NbSi₂ (P6₂22, No. 180), one extra Ta atom, on a Nb site, having kicked out the Nb atom / r2SCAN meta-GGA / QTAIM atomic charge q(Ta) 0.87 e / Ta site moment, m(Ta) 0 μB / relaxation volume 22.5 Å3 / closest Ta-Si contact 2.57 Å / closest Ta-Nb contact 2.59 Å
shorted capacitor of polar (Pca21) Hf0.5Zr0.5O2 (001) on Ti-ended TiN(111) and under W(110), 8 cation planes thick, ordered alloy, rock-salt TiN and bcc W strained to fit the film, abrupt single-domain model, polarization counted from cubic fluorite, polarized away from the top interface / TASK on r2SCAN+rVV10 geometries (remark: not checked against measurements; the film became distorted at an interface) / internal electric field along the film normal (positive along the polarization) -6.6 MV/cm
zinc-blende GaP (F-43m), vacancy of Ga, net spin 3 μB at charge 0 and 2 μB at charge -1 / HSE06 hybrid DFT (remark: the spin is unsure; from an extrapolated curve; such barriers missed their lab check, and real ones can be far lower) / classical barrier for electron capture at charge state 0 (configuration-coordinate diagram) 2.10 eV / Eb,p (classical, CC diagram, q = -1 before capture) 0.13 eV
reaction Ni(Me-amd)2* → Ni(CH3NC(CH3)NCH2)(Me-amd)* + H* on Al/Ni-terminated NiAl(110) precovered with 7.3 CH3 per nm², 1.64 nm² cell, Me-amd: N,N'-dimethylacetamidinate / RPBE//rev-vdW-DF2 (remark: the surface itself rearranges; a bond is so stretched that an adsorbate may be little more than its pieces; the layer rearranges into a higher form than its reference, and a lower one may exist; the barrier may be far too high, as the path may not begin at the reactant's lowest pose; the reactant is unbound in this method, so this means little) / forward barrier Ea,fwd, referenced to the adsorbed reactant 1.89 eV
interstitial O near the interface of SiO2 on the polar faces of GaN, 0.2 Å into the GaN from interface 1, the Ga face, (0001), of GaN against SiO2, bonded to 4 Ga at charge +2, bonded to 3 Ga at charge -2 / r2SCAN meta-GGA (remark: one site in one model; includes a wider rearrangement of the stack; the defect moves or rebonds away from this site; its depth differs with its charge; the same calculation in HSE06 missed its lab check) / (+2/+1) charge transition level above the VBM of GaN 0.45 eV / (+1/0) charge transition level above the VBM of GaN 0.84 eV
Ge-doped InAlP₂ (P-4m2, 1.4×10²¹ cm⁻³, 12.5% of In sites substituted), ordered alloy, neutral dopants in a periodic supercell, undoped r2SCAN lattice parameters, without SOC / r2SCAN meta-GGA (remark: not checked against measurements) / energy of the conduction valley at 0.21 along Γ→Z above the CBM, undoped host 0.134 eV / R electron valley energy relative to the conduction band bottom in the undoped host 0.267 eV
SF6 adsorbed on bare Si0.5Ge0.5(100), with buckled dimers (p(2×2)), coverage 0.82 per nm², reacted: split into SF3 (on Ge), F (on Ge) and 2 × F (on Si), 3 S-F bonds opened / HSE06-D3//r2SCAN+rVV10 (remark: the same calculation in r2SCAN+rVV10 missed its lab check; one random arrangement of the alloy; other products may be lower) / reaction energy for chemisorption from the gas, with reaction at the surface (negative = exothermic) -7.24 eV
Ge(111), with one H on each top Ge atom, etch step (*Ge)GeF3 + H2O(g) → *GeH + GeF3(OH)(g) (H2O breaking the last Ge-Ge back bond; once the site has reacted with 2 HF), 1.25 nm² cell / RPBE//r2SCAN+rVV10 (remark: not checked against measurements) / binding energy of the reactant to the surface (negative if bound) -0.02 eV
polar orthorhombic (Pca21) Hf₀.₂₅Zr₀.₇₅O₂ with Mg on 6.25% of the cation sites and compensating vacancies on 3.12% of the O sites, zero external stress, random alloy modelled by one Zr₂₃Hf₇Mg₂O₆₂ SQS / GGA-PBEsol (remark: not checked against measurements) / direction-averaged optical permittivity 5.26
Ag(111)-supported Re2 cluster, lowest-energy 3D or upright configuration / r2SCAN+rVV10 / r_min(Re-Re) within the cluster 2.11 Å / shortest adsorbate–Ag(surface) distance 2.63 Å / Bader charge transfer from the cluster to the support (positive when the cluster loses electrons) 0.24 e / net spin magnetization of the cluster by Hirshfeld partitioning 1.3 μB / E_adh, frozen free-cluster reference (positive = bound) 2.88 eV
Pca2₁ ZrO₂:C (3.12% anion-site substitution, 3.12% of O sites vacant for charge compensation), unclamped Zr₃₂C₂O₆₀ supercell, homogeneous polarization inversion that interconverts the polar and nonpolar layers / r2SCAN+rVV10 / V‡ per cation site 34.24 Å3 / theoretical VBM–CBM gap (at the transition state) 2.37 eV
amorphous In-Ga-Zn-O (In:Ga:Zn = 1:2:1), Ga atom (bonded to 5 O; 3.50 Å from the defect) at interstitial H (charge -1; as a hydroxyl; nearest metals Ga at 2.4 Å, Ga at 2.5 Å, In at 3.1 Å, Ga at 3.3 Å and Ga at 3.3 Å) / HSE06 on r2SCAN geometries (remark: such values missed their lab check; a learned potential made the glass; metals trap two of the electrons, and in HSE06 such forms are almost never as stable as charge +1; includes a lasting rearrangement of the glass) / ⁷¹Ga QCC (C_Q) -9.0 MHz
adlayer of AlCl on aluminum-terminated ZrAl₃(110) with the D0₂₃ structure, supercell area of 1.47 nm² / RPBE//rev-vdW-DF2 (remark: not checked against measurements) / mean energy of adsorption per adsorbed species at 0.7 nm⁻² (more negative = stronger binding, zero = unbound) -1.60 eV / mean energy of adsorption per adsorbed species at 2.7 nm⁻² (more negative = stronger binding, zero = unbound) -1.73 eV / mean energy of adsorption per adsorbed species at 4.1 nm⁻² (more negative = stronger binding, zero = unbound) -1.70 eV / mean energy of adsorption per adsorbed species at 5.4 nm⁻² (more negative = stronger binding, zero = unbound) -1.67 eV / mean energy of adsorption per adsorbed species at 6.8 nm⁻² (more negative = stronger binding, zero = unbound) -1.56 eV / mean energy of adsorption per adsorbed species at 8.2 nm⁻² (more negative = stronger binding, zero = unbound) -1.48 eV
am-Ta₂O₅ with a surface OH concentration of 4.7 per nm², N atom (in C8H24N4Ta; bonded to 2 C and Ta; accepting an H bond from O; one of 4 alike) of the adsorbed product of the step O-H* + Ta(NMe2)5 → O-Ta(NMe2)4* + HNMe2, adsorption density 0.79 nm⁻² / HSE06 ΔSCF on r2SCAN+rVV10 geometries (remark: its lab check passed, but had no case like this; one small patch, and a learned potential made the glass; the surface is metastable, as it has a lower form; the product may have lower forms) / binding energy Eb of the nitrogen 1s level with respect to the vacuum level of the surface without adsorbates (calibrated to one measured line) 402.35 eV
BN (F-43m, No. 216), Hᵢ–Hᵢ complex, charge +1, spin 1/2, about C3v symmetry, nucleus: N with 4 B at 1.51 to 1.58 Å, 2.01 Å from the atom with the most spin, mean of 3 alike / HSE06 hybrid DFT (remark: this charge is never the stable one) / p contribution to the site's PAW-sphere spin magnetisation 0.024 electrons
antipolar orthorhombic (Pbca) ZrO2 with N on 3.12% of the anion sites and F on 3.12% of the anion sites, stress-free, Zr32O60N2F2 cell / r2SCAN+rVV10 (remark: not checked against measurements) / theoretical VBM–CBM gap (counting any defect levels) 3.97 eV
wurtzite GaN (P63mc), Be on Ga's site next to a vacancy of Ga, charge -1, spin 3/2, about C1 symmetry, nucleus: Ga with 4 N at 1.93 to 1.95 Å, 3.93 Å from the atom with the most spin / DD-PBE0 on HSE06 geometries (remark: the sign means little, as η is near 1) / ⁶⁹Ga quadrupolar coupling constant CQ -9.14 MHz
interstitial Pb solute atom in hydrogen-containing amorphous silicon nitride (SiN:H, 20% H), in charge state +3, EF = (E_VBM + E_CBM)/2, averaged over the most favourable site per cell / DD-PBE0 on r2SCAN geometries (remark: not checked against measurements; the glass is a bond-switching model; charge or spin leaves the guest in some cells; the guest binds to a flaw of the glass in some cells; this method may prefer other sites) / solution energy relative to an isolated Pb atom 1.91 eV
bare (111)-oriented Ir, band of the bend of CH bonded to two C, Ir and Pt (mixed with the rock of CH2 bonded to C and Ir; the 5th highest in wavenumber of 5 such; 3 modes per cell) at the reacting site after the step Pt(MeCp)Me3 → C9H15Pt* + H* (Pt(MeCp)Me3 dissociates at a C-H bond of the ring's methyl), 1.0 nm² surface cell / GGA-PBEsol (remark: not checked against measurements; the product may have lower forms) / infrared intensity per cell for polarization perpendicular to the surface 19 km/mol
couple [WO₂F₂(OH)(H₂O)]⁻(aq)/[WOF₂(OH)₃]²⁻(aq) / ωB97M-V/SMD//B3LYP-D4 with no outer waters and a literature proton hydration energy (remark: this method missed its lab check; the method's mean absolute error on like measurements is 0.49 V) / standard reduction potential vs. SHE -1.01 V
amorphous In-Ga-Zn oxide (In:Ga:Zn = 2:1:2), Ga atom (bonded to 4 O; 3.47 Å from the defect) at interstitial H (charge +1; as a hydroxyl; nearest metals Zn at 2.5 Å, Ga at 2.5 Å, Zn at 2.5 Å, In at 2.7 Å and In at 2.7 Å) / HSE06 on r2SCAN geometries (remark: such values missed their lab check; a learned potential made the glass; includes a lasting rearrangement of the glass) / ⁷¹Ga QCC (C_Q) 30.4 MHz
amorphous In-Ga oxide (In:Ga = 1:2), Ga atom (bonded to 4 O at 1.84 to 1.91 Å), defect-free, quenched sample 4 / HSE06 on r2SCAN geometries (remark: such values missed their lab check; a learned potential made the glass) / ⁷¹Ga QCC (C_Q) 19.6 MHz
RhSi (Pnma, No. 62), Fe diffusion by exchange with a vacancy, at a Rh lattice site with a paired Rh vacancy, cell axes ordered b < a < c, rich limits bounded by the pure elements or by spontaneously forming vacancies, no competing compounds included / RPBE on r2SCAN geometries (remark: the same calculation in r2SCAN missed its lab check; an upper bound; diffusion in real samples may be far faster) / diffusion activation energy at the equilibrium vacancy concentration under Rh-rich conditions 5.03 eV / diffusion activation energy at the equilibrium vacancy concentration under Si-rich conditions 3.45 eV
gaseous WCl3Br2, name: dibromotrichlorotungsten / G0W0@ωB97X-D3(BJ)//ωB97X-D3(BJ) (remark: not checked against measurements) / ionisation energy of occupied level 1, counted from the highest, degenerate levels grouped 8.6 eV / ionisation energy of occupied level 2, counted from the highest, degenerate levels grouped 10.4 eV / ionisation energy of occupied level 3, counted from the highest, degenerate levels grouped 10.7 eV / ionisation energy of occupied level 4, counted from the highest, degenerate levels grouped 11.2 eV / ionisation energy of occupied level 5, counted from the highest, degenerate levels grouped 11.3 eV / ionisation energy of occupied level 6, counted from the highest, degenerate levels grouped 11.6 eV